| Crystal | System | Method | Remark | Result |
|---|---|---|---|---|
| silicon (100)-(2×1) with a single hydrogen on each dimer atom | etch step F2(g) → 2 F (together on a further Si), with the surface's Si-Si and Si-H parted (the first reaction of F2 near the Si-Si dimer bond of (*Si)2(*SiH)SiF), 1.18 nm² cell | r2SCAN+rVV10 | not checked against measurements | pre-reaction adsorption energy, negative for a bound state -0.14 eV |
| hydroxylated α-cristobalite SiO₂(101) with 4.9 single silanols per nm² | reaction Mo(CO)6 → Mo(CO)5* + CO (neutral ligand's displacement), 1.63 nm² cell | ωB97M-V//r2SCAN+rVV10 | not checked against measurements | adsorption energy prior to reaction, negative for binding -0.57 eV; ΔE_rxn from the separated reactants to the separated products 0.31 eV; reaction energy to the adsorbed product state, referenced to the separated reactants, before desorption 0.11 eV; desorption energy of the volatile product 0.20 eV |
| hydrogen-passivated silicon (001) surface with 2×1 periodicity | reaction Si2H6(g) + H* → Si2H5* + H2(g) (exchange with a surface group; the molecule's Si atom gives one of its own H atoms to the leaving group, and takes the surface's) at a surface Ge atom next to Ge, 2.36 nm² cell | ωB97M-V//r2SCAN+rVV10 | not checked against measurements | adsorption energy prior to reaction, negative for binding -0.50 eV; ΔE_rxn from the separated reactants to the separated products -0.45 eV; reaction energy to the adsorbed product state, referenced to the separated reactants, before desorption -0.52 eV; desorption energy of the volatile product 0.08 eV |
| β-Si₃N₄(0001) terminated with 6.0 NH₂ and 6.0 NH groups per nm² | reaction N-MoF5* + N2H4 → N-MoF4(NHNH2)* + HF (co-reactant's ligand exchange; following N-H* + MoF6 → N-MoF5* + HF; the grafted Mo is bonded to one N of the surface; one surface proton has also moved), 1.50 nm² cell | rev-vdW-DF2//r2SCAN+rVV10 | not checked against measurements | adsorption energy prior to reaction, negative for binding -0.61 eV; ΔE_rxn from the separated reactants to the separated products 0.06 eV; best-site reaction energy including product desorption, from separated reactants to separated products (best of the sites found) 0.03 eV; reaction energy to the adsorbed product state, referenced to the separated reactants, before desorption -0.60 eV; desorption energy of the volatile product 0.66 eV |